First-principles data

Compound	Space group	Case	expt.	Theory	Remark	Result
Ag₂Cu₂NiPdSn₂	Pm, no. 6	3 + 3 superlattice	-	GGA-PBE	-	V/N 16.6 Å3/atom
ZnSnO₂	P4/nmm, no. 129	4 + 4 superlattice	-	PBE+D3(BJ)	-	V/N 15.0 Å3/atom
silicon ditelluride (SiTe₂)	-	2D form, two layers, turned 180°, Te over Te	-	PBE+D3(BJ)	-	a-axis length 3.740 Å; mean NN distance 2.708 Å; z_max − z_min of the atomic positions 10.49 Å; centre-to-centre interlayer spacing 7.225 Å
KGeSb	P6₃mc, no. 186	-	-	LDA	doubtful: the gap is so narrow that the bands may be inverted	electron effective mass 0.09 m0
VNbO₄	I-4m2, no. 119	-	-	r²SCAN	-	computed energy band gap 0.00 eV
BiSbTe₃	-	2D form, two layers, parallel, Te over Te	-	r2SCAN+D4	doubtful	ionization potential (IP) 5.00 eV
Na3As-type sodium phosphide	-	-	density 1.74 g/cm³, a = 4.99, c = 8.814 Å (Na3As type)	GGA-PBEsol	-	mass per unit volume 1.807 g/cm^3; mean NN distance 2.865 Å; a-axis length 4.920 Å; cell parameter along the c axis 8.763 Å; average distance d_avg from P to the 11 nearest atoms 3.050 Å
Hf₂S₂TeSe	Cm, no. 8	1 + 1 superlattice	-	rev-vdW-DF2	-	V/N 25.2 Å3/atom
LiTi₂O₃	P-3m1, no. 164	-	-	SevenNet-l3i5 (machine-learned potential)	-	V/N 9.5 Å3/atom
Zn₄Se₂TeS	Pm, no. 6	1 + 1 superlattice	-	SevenNet-l3i5 (machine-learned potential)	-	Voigt–Reuss–Hill shear modulus 19.34 GPa; Young's modulus (Voigt–Reuss–Hill average) 51.90 GPa; highest zone-center phonon frequency of the computed cell 278.9 cm^-1
MgCdGe₂As₄	P222₁, no. 17	2 + 2 superlattice	-	r²SCAN	-	electron effective mass 0.06 m0
Co₃Si₂	P-6m2, no. 187	-	-	PET-OMat-S (machine-learned potential)	-	heat of formation -0.32 eV per atom
TiSnO₄	Cmmm, no. 65	1 + 1 superlattice	-	HSE06	-	computed energy band gap 3.19 eV
CsCl-type potassium chloride	-	-	KCl (Fm-3m): shear modulus 9.44 GPa; KCl (cubic, Fm-3m): Young's modulus 25 GPa (293 K, polycrystalline average calculated from single-crystal elastic data); KCl (rocksalt, Fm-3m): Poisson's ratio 0.29	r2SCAN+D3(BJ)	-	Voigt–Reuss–Hill shear modulus 14.71 GPa; Young's modulus (Voigt–Reuss–Hill average) 36.89 GPa; C11 57.60 GPa; C12 8.73 GPa; C44 10.34 GPa; Hill-averaged Poisson ratio 0.254
LiLaCdSbAs	Pmmm, no. 47	1 + 1 superlattice	-	r²SCAN	-	mass per unit volume 6.269 g/cm^3; mean NN distance 2.890 Å; a-axis length 4.214 Å; b lattice parameter 6.670 Å; cell parameter along the c axis 8.574 Å; average distance d_avg from As to the 5 nearest atoms 2.829 Å
InGaTe2	-	sheet, two layers, turned 180°, Te over Ga	-	PBE+D3(BJ)	doubtful	electron affinity χ 4.07 eV
Sn₄TeSeS₆	C2, no. 5	1 + 1 superlattice	-	LDA	-	computed energy band gap 1.37 eV
MoSeTe	-	2D form, two layers, turned 180°, Te over Se	-	rev-vdW-DF2	-	binding energy per unit area between the two layers 0.231 J/m^2
ZrWSn₂Se₄S₄	P2, no. 3	2 + 2 superlattice	-	r²SCAN	-	computed energy band gap 0.00 eV
Al₃Ga₃P₂As₄	Pmn2₁, no. 31	2 + 2 superlattice	-	GFN1-xTB (tight binding)	-	Voigt–Reuss–Hill shear modulus 30.62 GPa; Young's modulus (Voigt–Reuss–Hill average) 79.27 GPa
Al2Ga2P2AsSb	Cm	4 + 4 superlattice	-	GFN1-xTB (tight binding)	-	V/N 23.2 Å3/atom
Na₂Mg₂SbAs	Pccm, no. 49	2 + 2 superlattice	-	GGA-PBEsol	-	mass per unit volume 3.240 g/cm^3; mean NN distance 2.868 Å; a-axis length 7.379 Å; b lattice parameter 12.73 Å; cell parameter along the c axis 6.355 Å; average distance d_avg from As to the 9 nearest atoms 3.023 Å
TaS2	-	sheet, two layers, parallel, S over S	-	PBE+D3(BJ)	-	a-axis length 3.307 Å; mean NN distance 2.470 Å; z_max − z_min of the atomic positions 9.626 Å; centre-to-centre interlayer spacing 6.482 Å
niobium disulfide (NbS₂)	-	2D form	-	r2SCAN+rVV10	-	work function φ 6.23 eV
indium monosulfide (InS)	-	2D form, two layers, parallel, S over S	-	LDA	-	computed Eg^dir 1.430 eV
ordered InTe₀.₅Se₀.₅	-	2D form, two layers, turned 180°, Se over In	-	PBE+D3(BJ)	doubtful	ionization potential (IP) 5.10 eV
In2GaP2Sb	P3m1	-	-	GGA-PBEsol	-	V/N 26.4 Å3/atom
AuAgIn2	Pmma	-	-	PBE+D3(BJ)	-	near-Fermi-level density of states (DOS, window half-width ≈ 0.4 eV) 0.381 states/eV per atom
tin disulfide (SnS₂)	-	2D form, two layers, parallel, S over Sn	-	LDA	-	computed energy band gap 1.21 eV
iron(II) bromide (FeBr₂)	-	2D form, two layers, parallel, Br over a deeper Br	-	GGA-PBE	-	magnetization M 1.33 μB/atom
cadmium bromide (CdBr₂)	-	2D form, two layers, parallel, Br over Br	-	rev-vdW-DF2	-	computed energy band gap 2.96 eV
HfTaZr₂Nb₂N₆	P3m1, no. 156	2 + 2 superlattice	-	PET-OMat-S (machine-learned potential)	-	heat of formation -1.38 eV per atom